First-principles data

## MgMnAu2 in Fm-3m, (110) surface, 9.0 Å film
HSE06 results
remark: doubtful
electronic DOS in a window of about ±0.2 eV centered on the Fermi energy: 0.356 states/eV per atom